First-principles data

RPBE predicts that the Σ7 (321) symmetric tilt boundary about [-111] in CsCl-type NiAl with titanium in place of aluminum (with 1.09 solute atoms per square nanometre) (remark: not checked against measurements) has an energy of segregation from the same kind of site in bulk NiAl to the most stable site (negative if bound) of -0.28 eV.